First-principles data

HgCd3S4 [R3m], on the lattice of HgZn3S4
functional: GGA-PBEsol
remark: doubtful
average electronic part of the relative permittivity: 7.354
directionally averaged long-wavelength refractive index: 2.712

Mo3W5 [Pmm2]
functional: r2SCAN+SOC
volume: 16 Å³ per atom

Ge7Sn9 [P3m1]
functional: GFN1-xTB (tight binding)
volume: 29 Å³ per atom

RbKZnSn [P2_1/m], +1.2% isotropic strain within the (001) plane
functional: MGGAC
theoretical VBM–CBM gap: 0.7 eV

CaCuSi3 [I4mm], same cell size and shape as CaPtSi3
functional: GGA-PBEsol
ρ_0λ along c: 52.12 10⁻¹⁶ Ω m²

In3Ga2Al2As7 [I-4m2]
functional: PET-MAD-S 1.6+D3(BJ) (machine-learned potential)
bulk modulus B: 64 GPa

Y4Zr4Pb3Sb [I4mm]
functional: HSE
remark: doubtful
enthalpy of mixing ΔH_mix from the P4/nmm end members YZrPb and YZrSb: -3.740 meV/atom

HfTiNi2W2 [Imm2]
functional: SCAN
remark: doubtful: it includes the strain energy of another functional's geometry
enthalpy of mixing ΔH_mix from the F-43m end members HfTiNi4 and HfTiW4: 162.2 meV/atom

FeRh2In [P4/mmm], 9 GPa
functional: TASK
density of states within about 0.2 eV of the Fermi energy: 0.561 states/eV per atom
Fermi-surface average of v_F: 3.357 10⁵ m/s
spin polarization ratio near the Fermi energy: -47.03 %
largest local spin magnetic moment μ_spin: 3.563 Bohr magnetons

CdPb2Se3 [P-3m1]
functional: r²SCAN
mass density: 7.779 g cm⁻³
mean NN distance: 2.973 Å
length of lattice vector a: 4.250 Å
c-axis length: 10.42 Å
average distance from the Cd site to its 6 nearest neighbors: 2.886 Å

dhcp palladium, [11-20] axis strained by +1.6%, remaining dimensions unchanged
functional: MEAM (force field)
E_strain: 3.010 meV/atom
σ (uniaxial, tension positive): 3.958 GPa

Pb2MgS3 [P-3m1]
functional: rev-vdW-DF2
lowest Γ-point phonon frequency excluding acoustic modes (imaginary reported as negative): 51.11 cm⁻¹

wurtzite boron phosphide
functional: PET-OMAD-S (machine-learned potential)
frequency of the highest optical mode at Γ in the computed cell: 789.2 cm⁻¹

ScPdCdZn [F-43m]
functional: HSE
bulk modulus B: 96 GPa

SnPbSeTe [Pmm2]
functional: SevenNet-l3i5 (machine-learned potential)
remark: without LO-TO splitting
highest Γ-point phonon frequency: 118 cm⁻¹

LaCo2GeP [I4mm]
functional: GGA-PBEsol
free-carrier plasma energy in the c direction: 4.791 eV
direction-averaged resistivity scaling figure of merit (ρ_0λ): 14.18 10⁻¹⁶ Ω m²
(ρλ)_ab: 18.33 10⁻¹⁶ Ω m²
ρ_0λ along c: 9.755 10⁻¹⁶ Ω m²
Poisson's ratio from the Hill-averaged bulk and shear moduli: 0.262
longitudinal sound speed in the polycrystalline material: 5.361 km/s

zinc blende cadmium sulfide [F-43m], [001] axis strained by +2%, remaining dimensions unchanged
functional: LDA
theoretical VBM–CBM gap: 0.8 eV
expt.: unstrained CdS (sphalerite, F-43m): band gap 2.4 eV

Hf3NiIr2Cu3Al3 [Imm2]
functional: GGA-PBEsol
formation energy from the elements: -0.6 eV per atom

YSc5WO12 [P1]
functional: HSE
theoretical VBM–CBM gap: 4.8 eV

VCoSi [F-43m], +2.4% biaxial strain parallel to (001), zero out-of-plane strain
functional: LDA
remark: without LO-TO splitting
highest Γ-point phonon frequency: 361 cm⁻¹

Ta3VC2Si2 [Pm]
functional: r2SCAN+D3(BJ)
remark: doubtful: the average over energy may be far from the value at the Fermi level itself, and can even change the other way
density of states within about 0.2 eV of the Fermi energy: 0.466 states/eV per atom

Ga6P3As2Sb [Pmm2]
functional: EV93
theoretical minimum vertical band gap: 1.069 eV

NaYOsH6 [F-43m], at 12 GPa
functional: DD-RSH-CAM
theoretical VBM–CBM gap: 5.2 eV

Cd6Te5Se [P31m]
functional: SevenNet-0 (machine-learned potential)
formation energy from the elements: -0.5 eV per atom